Calculated properties

## Ga2Si2O7 (P2_1/c, #14)
r²SCAN results
crystal density: 4.24 g/cm3
energy relative to competing phases: 32 meV atom⁻¹
cohesive energy (E_coh): 5.74 eV per atom

## CsAgSn3 (I4mm)
r²SCAN+rVV10 results
crystal density: 6.60 g/cm3
energy relative to competing phases: 50 meV atom⁻¹
cohesive energy (E_coh): 3.04 eV per atom
total density of states (TDOS) at E_F: 0.44 per eV per atom

## Bi12SiO20 (I23)
r²SCAN+rVV10 results
crystal density: 9.29 g/cm3
energy relative to competing phases: -17 meV atom⁻¹
cohesive energy (E_coh): 4.33 eV per atom
observed: density 9.21 g/cm³ (single crystal, 298 K)

## Ho3Rh3Ga8 (Immm, #71)
r²SCAN results
crystal density: 9.16 g/cm3
energy relative to competing phases: 38 meV atom⁻¹
total density of states (TDOS) at E_F: 0.51 per eV per atom

## Hf3TiN2 (Amm2, #38)
r²SCAN results
crystal density: 11.59 g/cm3
energy relative to competing phases: 35 meV atom⁻¹
cohesive energy (E_coh): 6.91 eV per atom
total density of states (TDOS) at E_F: 0.42 per eV per atom

## NiVTe2 (P-3m1)
r²SCAN+rVV10 results
crystal density: 7.27 g/cm3
energy relative to competing phases: 105 meV atom⁻¹
cohesive energy (E_coh): 4.03 eV per atom
total density of states (TDOS) at E_F: 0.54 per eV per atom

## Mn3(BO3)2 (manganese orthoborate) (Pnnm, #58)
r²SCAN results
crystal density: 4.12 g/cm3
energy relative to competing phases: 1 meV atom⁻¹
cohesive energy (E_coh): 5.81 eV per atom
observed: density 4.09 g/cm³ (jimboite, calculated from cell, X-ray)

## BaYZn2Ge2 (P-3m1, #164)
r²SCAN results
crystal density: 5.88 g/cm3
energy relative to competing phases: 27 meV atom⁻¹
cohesive energy (E_coh): 3.47 eV per atom
total density of states (TDOS) at E_F: 0.61 per eV per atom